First-principles data

Y₅Ge₃S (P6₃/mcm) by r²SCAN → states at the Fermi level per eV per atom of its element (Y 4d) 0.69, states at the Fermi level per eV per atom of its element (Ge 4s) 0.007, states at the Fermi level per eV per atom of its element (Ge 4p) 0.072, states at the Fermi level per eV per atom of its element (S 3p) 0.039